| compound | symmetry | system | functional | result |
|---|---|---|---|---|
| TiWVC3 | P3m1 | -1% biaxial strain in the (10-10) plane | r²SCAN | lowest Γ-point phonon frequency excluding acoustic modes (imaginary reported as negative) 110.4 cm-1 |
| PdGa₂ | I4/mcm, tetragonal | - | PET-MAD-S 1.6 (machine-learned potential) | lowest Γ-point phonon frequency excluding acoustic modes (imaginary reported as negative) 76.40 cm-1 |
| BSi₂P | I-42d, tetragonal | at 12 GPa | GGA-PBEsol | lowest Γ-point phonon frequency excluding acoustic modes (imaginary reported as negative) 179.9 cm-1 |
| HfAu₂ | I4/mmm, tetragonal | on the lattice of TiAu2 | GGA-PBEsol | lowest Γ-point phonon frequency excluding acoustic modes (imaginary reported as negative) 127.1 cm-1 |
| Mg₂Pt₃As | R-3m, rhombohedral | on the lattice of Mg2Ni3As | r²SCAN | lowest Γ-point phonon frequency excluding acoustic modes (imaginary reported as negative) -91.77 cm-1 |
| InS | R-3m, rhombohedral | - | r²SCAN+D3(BJ) | lowest Γ-point phonon frequency excluding acoustic modes (imaginary reported as negative) 48.33 cm-1; directionally averaged lattice thermal conductivity κ_L at 300 K 10.98 W/mK; lattice thermal conductivity perpendicular to the c axis at 300 K 15.41 W/mK; κ_L,c(300 K) 2.117 W/mK; mean κ_lat of the monoisotopic crystal at T = 300 K 11.07 W/mK |
| Ta₅Fe | P4/mmm, tetragonal | - | EAM (force field) | lowest Γ-point phonon frequency excluding acoustic modes (imaginary reported as negative) 66.28 cm-1 |
| Pt2AuHg3 | P4/mmm | at 3 GPa | GGA-PBEsol | lowest Γ-point phonon frequency excluding acoustic modes (imaginary reported as negative) 33.98 cm-1 |